| Formula | Space group | Functional | Result |
|---|---|---|---|
| Ag-Zn-Al compound Ag2Zn3Al3 | C2/m, #12 | r2SCAN | average net Bader charge per Ag atom -0.77 e; average net Bader charge per Zn atom -0.14 e; average net Bader charge per Al atom 0.66 e |
| potassium copper cadmium fluoride (K3CuCd2F9) | C2/m, #12 | r2SCAN+U | average net Bader charge per K atom 0.90 e; average net Bader charge per Cu atom 1.46 e; average net Bader charge per Cd atom 1.49 e; average net Bader charge per F atom -0.79 e |
| K2NaCaI5 | Cmc21 | r2SCAN+rVV10 | average net Bader charge per K atom 0.84 e; average net Bader charge per Na atom 0.85 e; average net Bader charge per Ca atom 1.53 e; average net Bader charge per I atom -0.81 e |
| Zr-Au-Zn compound ZrAuZn | Immm, #71 | r2SCAN | average net Bader charge per Zr atom 1.39 e; average net Bader charge per Au atom -1.27 e; average net Bader charge per Zn atom -0.11 e |
| L21 AlTiRu2 | - | r2SCAN | average net Bader charge per Ru atom -1.67 e; average net Bader charge per Ti atom 1.47 e; average net Bader charge per Al atom 1.86 e |
| ZrCaNa2Si2O7F2 | P21/c, #14 | r2SCAN | average net Bader charge per Na atom 0.90 e; average net Bader charge per Ca atom 1.65 e; average net Bader charge per Zr atom 2.79 e; average net Bader charge per Si atom 3.32 e; average net Bader charge per O atom -1.60 e; average net Bader charge per F atom -0.84 e |
| yttrium zinc sulfide (Y2ZnS4) | Pnma, #62 | r2SCAN | average net Bader charge per Y atom 2.07 e; average net Bader charge per Zn atom 0.95 e; average net Bader charge per S atom -1.28 e |
| Na6IrO8 | P-1, #2 | r2SCAN | average net Bader charge per Na atom 0.88 e; average net Bader charge per Ir atom 2.41 e; average net Bader charge per O atom -0.96 e |